Calculated properties

DFT-PBE predicts that Hf2WSiO8 (space group Pm) has a density of states within about 0.4 eV of the Fermi level of 0.230 states/eV per atom.
DFT-PBE predicts that SnTe2 (space group Fd-3m) has a density of states within about 0.4 eV of the Fermi level of 0.644 states/eV per atom.
DFT (LDA) gives Pb3C2Ge (space group P3m1) a density of states within about 0.4 eV of the Fermi level of 0.257 states/eV per atom.
DFT-PBE predicts that Ga2AlN2P (space group P3m1) (-1.5% biaxial strain parallel to (0001)) has a density of states within about 0.4 eV of the Fermi level of 0.079 states/eV per atom, an energy relative to the unstrained cell of 5.297 meV/atom and a mean in-plane stress, positive in tension of -4.016 GPa.
DFT (LDA) predicts that W2Re2S3Se5 (space group P3m1) has a density of states within about 0.4 eV of the Fermi level of 0.438 states/eV per atom.
DFT-PBEsol predicts that Ti7IrSi8 (space group Pm) ((001) biaxial strain, ε∥ = +1%, ε⊥ = 0) has a density of states within about 0.4 eV of the Fermi level of 0.502 states/eV per atom, an energy relative to the unstrained cell of 3.136 meV/atom and a mean in-plane stress, positive in tension of 3.731 GPa.
DFT (LDA) predicts that Ti6AlSiC4 (space group P-6m2) ((0001) biaxial strain, ε∥ = +3%, ε⊥ = 0) (remark: doubtful: the average over energy may be far from the value at the Fermi level itself, and can even change the other way) has a density of states within about 0.4 eV of the Fermi level of 0.335 states/eV per atom.
DFT-PBEsol predicts that MgCdCo4O6 (space group Cm) (remark: not the ground state) has a density of states within about 0.4 eV of the Fermi level of 0.696 states/eV per atom, a spin polarisation near the Fermi level of -86.87 % and a largest spin moment on one atom of 2.556 μB.
DFT-r2SCAN gives Ta5MoN6 (space group P-6m2) a density of states within about 0.4 eV of the Fermi level of 0.167 states/eV per atom.
optB88-vdW predicts that Nb2VN3 (space group P-6m2) (+1.2% biaxial strain parallel to (0001)) has a density of states within about 0.4 eV of the Fermi level of 0.227 states/eV per atom.
DFT-PBE gives Nb5MoC3B3 (space group P3m1) (at p = 5 GPa) a density of states within about 0.4 eV of the Fermi level of 0.431 states/eV per atom.
DFT-PBE predicts that RuCo2PtSi8 (space group R3m) (-1% biaxial strain in the (0001) plane) has a density of states within about 0.4 eV of the Fermi level of 0.344 states/eV per atom, an energy relative to the unstrained cell of 1.676 meV/atom and a mean in-plane stress, positive in tension of -2.000 GPa.